First-principles data

Crystal, Space group, System, Theory, Remark, Surface energy [J/m²]
(100)-oriented Ga2AlP2Sb surface, No. 44, d_slab = 8.0 Å, PET-MAD-S 1.6 (machine-learned potential), -, 0.70
(101)-oriented Y5Ru4Ni surface, No. 123, d_slab = 13.2 Å, r²SCAN, -, 1.92
(010)-oriented AgIn2SbTe2 surface, No. 36, d_slab = 11.8 Å, HISS, doubtful: it includes the strain energy of another functional's geometry, 0.22
(110)-oriented ZrTaIr2 surface, No. 123, d_slab = 6.3 Å, GGA-PBEsol, -, 2.57
MgScCu2, Fm-3m, "(110) surface, 8.9 Å film", optB88-vdW, doubtful: it includes the strain energy of another functional's geometry, 1.53
(001)-oriented Pd8CuGe2 surface, No. 71, d_slab = 5.7 Å, HSE, doubtful: it includes the strain energy of another functional's geometry, 1.42
(001)-oriented WHg2TlF6 surface, No. 71, d_slab = 9.7 Å, HISS, doubtful: it includes the strain energy of another functional's geometry, 0.01
(001)-oriented TiVSn surface, No. 139, d_slab = 21.4 Å, HSE, doubtful: it includes the strain energy of another functional's geometry, 0.95
(10-10)-oriented PdAuIn2 surface, No. 164, d_slab = 14.5 Å, HSE, doubtful: it includes the strain energy of another functional's geometry, 0.71
(001)-oriented RhPt2Pd8 surface, No. 12, d_slab = 5.9 Å, r2SCAN+SOC, doubtful: it includes the strain energy of another functional's geometry, 2.01
IrO3 (iridium(VI) oxide), No. 167, "(11-20) surface, d_slab = 12.0 Å", MACE-MPA-0 (machine-learned potential), -, 0.38
Sr2MgAu, P4/mmm, "(110) surface, 10.8 Å film", PET-OMat-S (machine-learned potential), -, 0.39